Compound, Symmetry, Case, Theory, Remark, Smallest-magnitude principal component of the indium-115 hyperfine interaction [MHz], Intermediate-magnitude principal value of the ¹¹⁵In hyperfine tensor [MHz], A(¹¹⁵In) principal value (largest in magnitude) [MHz]
c-indium sesquioxide, -, "zinc–fluorine complex (Zn_In–Fᵢ), charge -1, spin 1/2, on the In site with 6 O at a mean 2.18 Å, about C1 symmetry, nucleus: In with 6 O at 2.13 to 2.27 Å, 2.27 Å from the atom with the most spin", HSE, the isotropic part lacks core polarization, -68.1, -68.9, -75.7
monoclinic HfO2, P21/c, "In on Hf's site next to Y on Hf's site, charge -1, spin 1/2, about C1 symmetry, nucleus: In with 7 O at 2.08 to 2.50 Å, part of the defect, 2.5 Å from the atom with the most spin", HSE, this charge is never the stable one; the isotropic part lacks core polarization, -113, -118, -121
InGaZnO4, P2/m, "Tc on Ga's site, Ga and Zn ordered in rows, charge 0, spin 2, about Cs symmetry, nucleus: In with 6 O at 2.14 to 2.22 Å, 3.64 Å from the atom with the most spin, mean of 2 alike", HSE, the isotropic part lacks core polarization, 18.9, 18.9, 21.9
wurtzite ZnO, P63mc, "In on Zn's site next to N on O's site, charge +1, spin 1/2, about C1 symmetry, nucleus: In with 3 O at 2.05 to 2.07 Å and 1 N at 2.07 Å, part of the defect, 2.07 Å from the atom with the most spin", HSE, the isotropic part lacks core polarization, -213, -223, -227
diamond cubic Si, Fd-3m, "In on Si's site next to Pt on Si's site, charge 0, spin 1/2, about Cs symmetry, nucleus: In with 3 Si at 2.54 to 2.55 Å and 1 Pt at 2.63 Å, part of the defect, 3.95 Å from the atom with the most spin", HSE, the isotropic part lacks core polarization, -66.6, -83.5, -89.7